Sn6Ge5Si (P3m1, #156)
functional: PBEsol
density of states within about 0.4 eV of the Fermi energy: 0.183 states/eV per atom

Pd7Ni5, (100)-oriented film, about 11 Å thick
functional: BEEF-vdW
magnetic moment per atom: 0.49 μB/atom

Zr8ZnO9 (P1), middle pair
functional: PBEsol
remark: doubtful: the cell, or its vacuum, may be too small for this result
pair interaction energy (negative = attractive): 0.197 eV

Mg2Y3 (P4/mmm, #123), neutral magnesium-site vacancy (site 1 of 2), 40-atom cell
functional: MS0
density of states within about 0.4 eV of the Fermi energy: 1.154 states/eV per atom

HgSnSe (P3m1, #156), (11-20) face, 8.3 Å film
functional: HSE06
valence band maximum below the vacuum level: 5.02 eV

LaBSiO5 stillwellite (P31, #144), neutral silicon interstitial, 24-atom cell
functional: r²SCAN
maximum host-atom displacement Δr_max: 1.497 Å

HfFeGa5 (P4/mmm, #123)
functional: PBEsol
density of states within about 0.4 eV of the Fermi energy: 0.398 states/eV per atom

ordered CdS0.4Se0.6 (Cm, #8), aluminum-on-cadmium substitution (site 4 of 5), 1 in 15
functional: r²SCAN
remark: doubtful: the moment doesn't fit the electron count, so bands are partly filled on this k-mesh
total spin moment per cell: 0.555 μB
maximum local spin moment: 0.038 μB

Rb2CoO3 (Cmce, #64)
functional: WC
remark: not the ground state
density of states within about 0.4 eV of the Fermi energy: 0.619 states/eV per atom
spin polarisation of the electronic states near the Fermi level: -34.46 %
maximum local spin moment: 1.021 μB

ordered Mg0.6Hg0.4Se (I-4m2, #119), phosphorus-on-selenium substitution (next to 4 Hg), 1 in 25
functional: PBEsol
remark: doubtful
substitution energy E_sub: 1.30 eV

FeRh5Ga4 (P4/mmm), (110) surface, 4.2 Å film
functional: BEEF-vdW
density of states within about 0.2 eV of the Fermi energy: 0.665 states/eV per atom
maximum local spin moment: 3.179 μB

Ni2AgCuAl6 (P3m1, #156)
functional: PBEsol
density of states within about 0.2 eV of the Fermi energy: 0.199 states/eV per atom
Hill-averaged shear modulus G_H: 75.86 GPa
aggregate Young's modulus Y (VRH): 189.1 GPa
elastic stiffness coefficient c11: 215.4 GPa
elastic stiffness coefficient c12: 84.81 GPa
elastic stiffness coefficient c13: 63.74 GPa

α-PbO2-type tin dioxide, lithium-on-tin substitution, 1 in 16
functional: r²SCAN+rVV10
total spin moment per cell: 3 μB
maximum local spin moment: 0.772 μB

FrYO2 (P63/mmc, #194)
functional: BEEF-vdW
calculated band gap: 2.83 eV

Zr2AuAg (P4mm, #99), neutral carbon in an interstitial position, 32-atom cell
functional: HISS
density of states within about 0.4 eV of the Fermi energy: 0.394 states/eV per atom

ordered GeSb2Se1.5Te2.5 (Cm, #8), arsenic-on-selenium substitution (next to 3 Sb), 1 in 9
functional: r²SCAN+rVV10
lattice constant a: 7.156 Å
b: 4.149 Å
c: 27.22 Å
mean distance between the dopant and its 3 nearest neighbours: 2.749 Å
change in average atomic volume: -1.257 %

UReB3 (P63/mmc, #194), strontium-on-uranium substitution, 1 in 6
functional: r²SCAN
density of states within about 0.4 eV of the Fermi energy: 0.466 states/eV per atom

Pd3In (P63/mmc, #194), (0001) face, 15.9 Å film
functional: MS-PBEl
remark: doubtful: it includes the strain energy of another functional's geometry
surface energy per unit area: 1.25 J m⁻²

Y4SnTe4 (C2/m, #12), (010) face, 4.3 Å film
functional: r²SCAN+SOC
remark: doubtful: it includes the strain energy of another functional's geometry
surface energy per unit area: 0.67 J m⁻²

Cu2CdSnSe3Te (P1, #1), niobium-on-tin substitution, 1 in 5
functional: vdW-DF2
remark: doubtful: the moment doesn't fit the electron count, so bands are partly filled on this k-mesh
calculated HOMO-LUMO gap: 0.000 eV

ordered MoS0.5Se1.5 (Pmc21, #26), 2D form, 1 layer
functional: TASK
remark: doubtful
valence band maximum below the vacuum level: 5.72 eV

NbNiSi (Pnma), (100) surface, 9.3 Å film
functional: r²SCAN
surface energy per unit area: 3.02 J m⁻²

HgGeSe (P3m1, #156), (11-20) face, 7.9 Å film
functional: HSE06
remark: doubtful: this k-mesh is coarse for a metal
valence band maximum below the vacuum level: 4.94 eV

fluorite-type neptunium dihydride, (111) face, 14.8 Å film
functional: PBEsol
remark: not the ground state
work function: 3.31 eV

Rb2Mn3Se4 (Ibam, #72), neutral manganese-site vacancy (site 2 of 2), 36-atom cell
functional: r²SCAN0
remark: not the ground state
calculated HOMO-LUMO gap: 0.000 eV
total spin moment per cell: 53 μB
maximum local spin moment: 4.526 μB

Sr2AuZn3 (Fmmm, #69), neutral gold-site vacancy, 36-atom cell, from the pure elements
functional: HSE06
remark: doubtful: it includes the strain energy of another functional's geometry
E_f: 1.70 eV

Y2ScAlN4 (C2/m), Ti substituting for Y, 1 in 8
functional: r²SCAN+rVV10+SOC
calculated maximum gap around the Fermi energy: 0.757 eV
calculated HOMO-LUMO gap: 0.000 eV

ZrTi2V6Mn3 (Immm)
functional: MACE-MPA-0 (machine-learned potential)
formation energy from the elements: -0.11 eV/atom

CuO2 (R-3m), sheet, 1 layer
functional: r²SCAN+D3(BJ)
work function: 7.77 eV

NbW, (111) film, about 7 Å thick
functional: r²SCAN+SOC
work function: 3.41 eV

tavorite-type FeSO4F (C2/c, #15), bromine-on-oxygen substitution (site 1 of 2), 1 in 16
functional: r²SCAN
remark: not the ground state
total spin moment per cell: 19 μB
maximum local spin moment: 4.019 μB

HfMoN2 (P-6m2, #187), neutral nitrogen on the molybdenum site, 32-atom cell, from the pure elements
functional: PBEsol
E_f: 1.13 eV